Simulation summary

According to r2SCAN+U, monoclinic MoAlCa2O6 (P2_1/c, no. 14) has a bulk over shear modulus of 1.90, a longitudinal sound speed of 8.39 km/s, a transverse sound speed of 4.67 km/s, a mean sound speed of 5.20 km/s, a Debye temperature of 698 K and a minimum lattice thermal conductivity of 2.0 W/(m K). At the DFT (r2SCAN) level, rhombohedral Co6Nb4Ta3 (R-3m, no. 166) shows a density of 11.3 g/cm³. According to r2SCAN+rVV10, PdRh3Te8 (C2/m) has a volume of 24.2 Å³ per atom. According to r2SCAN+rVV10, 121Sb Mössbauer spectroscopy of monoclinic Sn2Cs2Sb2Te (C2/m, no. 12) has an isomer shift against InSb (Sb) of -0.82 mm/s, a quadrupole coupling (Sb) of -5.37 mm/s, a field gradient Vzz (Sb) of 12.2 ×10²¹ V/m² and a field gradient's asymmetry (Sb) of 0.57. According to DFT (r2SCAN), rhombohedral Au3Ba (R-3m, no. 166) has a resistivity times mean free path along worst axis of 83.1 ×10⁻¹⁶ Ω m². At the r2SCAN+rVV10 level, monoclinic C21H17AsO (P2_1, no. 4) shows an electron mass (along b) of 2.1 m_e. According to DFT (r2SCAN), cubic CuAcO3 (Pm-3m, no. 221) has a wavelength (dip in reflectance) of 420 nm and a reflectance (dip in reflectance) of 27 %. According to DFT (r2SCAN), orthorhombic InNi2Tb2 (Cmmm, no. 65) has an electrons per atom (filled shells, Tb 5d) of 2.2, a band centre from the Fermi level (filled shells, Tb 5d) of -2.28 eV, an electrons per atom (filled shells, Ni 3d) of 8.9, a band centre from the Fermi level (filled shells, Ni 3d) of -1.91 eV, an electrons per atom (filled shells, In 5s) of 1.2 and a band centre from the Fermi level (filled shells, In 5s) of -5.70 eV. According to r2SCAN shifted to the HSE06 gap, rhombohedral PuNa6O6 (R-3, no. 148) has an onset of direct absorption at 1 per μm of 2.77 eV, a computed onset above band gap of 0.06 eV, an onset of direct absorption at 10 per μm of 4.22 eV, a direct absorption at 589 nm of 0.00 per μm and an efficiency of an ideal solar cell 0.5 μm thick by direct absorption of 2.6 %. According to DFT (r2SCAN), tetragonal La4SrON4 (I4/m, no. 87) has an elastic constant (C11) of 194 GPa, an elastic constant (C12) of 75.2 GPa, an elastic constant (C13) of 78.5 GPa, an elastic constant (C33) of 204 GPa, an elastic constant (C44) of 68.3 GPa and an elastic constant (C66) of 68.3 GPa. According to DFT (r2SCAN), monoclinic FeOSe (P2_1/c, no. 14) has a bulk modulus of 92 GPa. According to DFT (r2SCAN), monoclinic PtPrF7 (P2_1/c, no. 14) has a shear modulus of 25.7 GPa, a Young's modulus of 64.9 GPa, a Poisson ratio of 0.26, a density of 5.63 g/cm³, a hydrostatic bulk modulus of 42.2 GPa and a universal anisotropy index of 3.6.